Calculated properties

- Mo in Im-3m, Nb on Mo's site at the 1/2⟨111⟩ screw dislocation, Burgers vector 1/2⟨111⟩, line along ⟨111⟩, one defect per 8.1 Å of line: DFT (PBEsol) d<sub>NN</sub>(Nb) in the bulk 2.73 angstrom, Lowdin charge of Nb, bulk 0.05 e